At the DFT-r2SCAN level, CuCo₂Ru₂ (I4mm) (remark: doubtful; without LO-TO splitting) shows a highest phonon wavenumber at q = 0 (without LO–TO splitting) of 260 cm-1.

According to DFT-PBEsol, CoGeO₃ (R32) (remark: without LO-TO splitting) has a highest phonon wavenumber at q = 0 (without LO–TO splitting) of 643 cm-1.

At the PET-OMat-S (machine-learned potential) level, Pt₂Co₆SiGe₃ (P3m1) (remark: without LO-TO splitting) shows a highest phonon wavenumber at q = 0 (without LO–TO splitting) of 349 cm-1.

According to DFT-PBEsol, La₄SbP₂S (P2/m) (remark: without LO-TO splitting) has a highest phonon wavenumber at q = 0 (without LO–TO splitting) of 256 cm-1.

At the DFT-PBEsol level, NbRb₃Te₄ (I4̄3m) (remark: without LO-TO splitting) shows a highest phonon wavenumber at q = 0 (without LO–TO splitting) of 250 cm-1.

According to DFT-PBEsol, CoV₇ (Im3̄m) (remark: without LO-TO splitting) has a highest phonon wavenumber at q = 0 (without LO–TO splitting) of 301 cm-1.

According to SevenNet-l3i5 (machine-learned potential), Pt₁₂WMg₃ (P4/mmm) (remark: without LO-TO splitting) has a highest phonon wavenumber at q = 0 (without LO–TO splitting) of 288 cm-1.

At the PET-OMAD-S (machine-learned potential) level, CdPb₃S₃Se (R3m) (remark: without LO-TO splitting) shows a highest phonon wavenumber at q = 0 (without LO–TO splitting) of 231 cm-1.

At the PET-MAD-S 1.6 (machine-learned potential) level, BiCdAu₆ (Pmm2) (remark: without LO-TO splitting) shows a highest phonon wavenumber at q = 0 (without LO–TO splitting) of 125 cm-1.

At the PET-OMat-S (machine-learned potential) level, MoReIrGe (F-43m) (remark: without LO-TO splitting) shows a highest phonon wavenumber at q = 0 (without LO–TO splitting) of 191 cm-1.

According to PET-MAD-S 1.6+D3(BJ) (machine-learned potential), C16H10O4S10 (P-1) (at 1 GPa) (remark: without LO-TO splitting) has a highest phonon wavenumber at q = 0 (without LO–TO splitting) of 3192 cm-1.

At the DFT-PBEsol level, Li₂SiO₃ (Cmc2₁) (remark: without LO-TO splitting) shows a highest phonon wavenumber at q = 0 (without LO–TO splitting) of 1013 cm-1.

According to MACE-MPA-0 (machine-learned potential), Hf4Zr2CoBi2 (Amm2) (remark: without LO-TO splitting) has a highest phonon wavenumber at q = 0 (without LO–TO splitting) of 192 cm-1.

According to DFT-PBEsol, CdGe₄Se₅ (I4/mmm) (remark: without LO-TO splitting) has a highest phonon wavenumber at q = 0 (without LO–TO splitting) of 169 cm-1.

According to DFT-PBEsol, BiInRb₂I₆ (R3) (remark: without LO-TO splitting) has a highest phonon wavenumber at q = 0 (without LO–TO splitting) of 108 cm-1.

According to DFT (LDA), NpTe (Fm-3m) (remark: without LO-TO splitting) has a highest phonon wavenumber at q = 0 (without LO–TO splitting) of 169 cm-1.